Formula, Symmetry, Theory, Remark, Result, expt.
KBiGeS4, P2_1/c, HSE06, -, computed least direct gap 2.90 eV; computed band gap with spin-orbit coupling 2.32 eV, -
BiCd4O(BO3)3, Cm, HSE06, -, computed least direct gap 4.23 eV, -
Pr2W3O12, C2/c, HSE06, 4f levels left out, computed least direct gap 5.37 eV, -
HgC2NH8Br3, P2_1/m, HSE06, -, computed least direct gap 3.89 eV; computed band gap with spin-orbit coupling 3.77 eV, -
Na2LiCl3, P-3m1, HSE06, -, computed least direct gap 6.81 eV, -
LiU3O8, Amm2, HSE06, -, computed least direct gap 3.48 eV; density 8.34 g/cm³; energy above competing phases 14 meV/atom, -
ordered Ba0.5Ca0.5TiO3, Amm2, HSE06, -, computed least direct gap 4.28 eV, -
ordered Sb2Te1.5Se1.5, Cm, HSE06, -, computed least direct gap 0.23 eV; computed band gap with spin-orbit coupling 0.06 eV, Sb2Te1.5Se1.5 (alloy): optical gap = 0.09 eV (optical properties)